DFT (PBE) predicts that Hf3ZrMn8 in P3m1 has a magnetization M of 0.34 μB/atom.
SevenNet-l3i5 (machine-learned potential) predicts that AlGa2InO6 in R3 has a mean atomic volume of 10.5 Å^3/atom.
GFN1-xTB (tight binding) predicts that C3GeSi4 in P3m1 (remark: doubtful: the cell and its end members may not have kept one structure) has a formation energy referenced to the P63mc phases of SiC and SiGe of 183.7 meV per atom.
r2SCAN meta-GGA predicts that HfO5W in Pm has an average distance from Hf to its 6 nearest neighbors of 2.076 angstrom.
DFT (PBE) gives a two-dimensional crystal of Cr4GeSe12Si2Sn a magnetization M of 0.60 μB/atom.
DFT-LDA gives TaNbO5 in P2/m a calculated max. energy gap near E_F of 1.763 eV and a calculated electronic gap between occupied and empty levels of 1.763 eV.
DFT (PBE) predicts that a (101)-oriented surface of molybdenum mononitride (MoN) in I4/mmm (8.3 Å film) has a surface formation energy of 1.89 J/m2.
PET-OMAD-S (machine-learned potential) gives a CuTa3(111) slab in Pm-3m (4.6 Å film) a surface formation energy of 2.41 J/m2.
DFT (PBEsol) gives a neutral Ni vacancy (next to 4 Co and 8 Ni) in CoFeNi6 in P4/mmm (32-atom cell) a density of states within about 0.4 eV of the Fermi energy of 1.151 states/eV per atom, a near-E_F spin polarization of -67.10 %, a net spin magnetic moment per cell of 33.44 Bohr magnetons and a maximum spin magnetic moment on a single atom of 2.801 Bohr magnetons.
DFT (PBE) gives a (110)-oriented surface of rhodium metal (Rh) (8.0 Å film) a density of states within about 0.2 eV of the Fermi energy of 1.626 states/eV per atom.
DFT (PBE) predicts that the (110) surface of FeCoPd2 in Pmmm (8.7 Å film) has a density of states within about 0.2 eV of the Fermi energy of 0.940 states/eV per atom, a near-E_F spin polarization of -72.05 % and a maximum spin magnetic moment on a single atom of 3.086 Bohr magnetons.
DFT-LDA gives an ordered Ge0.5Si0.5O2(001) slab in P21/c (4.7 Å film) a calculated smallest valence-to-conduction band gap at the same k-point of 4.570 eV.
DFT (PBEsol) gives a zinc-blende iron mononitride(110) slab (4.4 Å film) (remark: doubtful) a surface formation energy of 1.78 J/m2.
r2SCAN meta-GGA predicts that a neutral Al vacancy in AlIn3P3Sb in R3m (32-atom cell) has an average outward displacement of the defect's nearest neighbors of 0.087 angstrom and a greatest distance moved by any host atom of 0.376 angstrom.
r2SCAN meta-GGA gives the (100) surface of tetragonal YC2 in I4/mmm (9.1 Å film) (remark: doubtful) a density of states within about 0.2 eV of the Fermi energy of 0.344 states/eV per atom.
PBE0@PBE gives a two-dimensional crystal of germanium diiodide (GeI2) in R-3m (1 layer) an ionization energy of 6.64 eV.
DFT (PBE) predicts that Ce substituting for Sn (site 1 of 3) in Sn3GeSi2N8 in Pm (1 in 6) has a substitution energy E_sub of -3.11 eV.
DFT (PBE) gives Sn substituting for In in In3ScAl2N6 in P31m (1 in 9) a substitution energy E_sub of 0.75 eV.
DFT (PBEsol) gives a N2VW(100) slab in Imm2 (9.8 Å film) a vacuum work function of 4.48 eV.
Experimentally, In2O3 (Ia-3) has an electron affinity of 4.45 eV. DFT (PBEsol) predicts that a corundum-type indium(III) oxide(0001) slab (14.5 Å film) has a conduction band minimum below the vacuum level of 5.14 eV.
DFT-LDA predicts that InGaAl2O6 in R32 (remark: doubtful: it includes the strain energy of another functional's geometry) has a formation energy of -2.62 eV atom⁻¹.
DFT (PBEsol) gives a neutral Br interstitial in rubidium hexabromoantimonate(IV) (Rb2SbBr6) in Fm-3m (36-atom cell) (remark: doubtful) a density of states within about 0.4 eV of the Fermi energy of 0.232 states/eV per atom.
DFT (PBEsol) predicts that a slab cut parallel to the (010) plane of CoPtSi2 (about 12 Å thick (on the ordered crystal's own axes), with Ni for the outermost Pt) has a calculated energy gap of 0.00 eV.
DFT (PBEsol) gives an ordered W0.8Mo0.2(0001) slab in R-3m (4.6 Å film) (remark: doubtful) a density of states within about 0.2 eV of the Fermi energy of 0.703 states/eV per atom.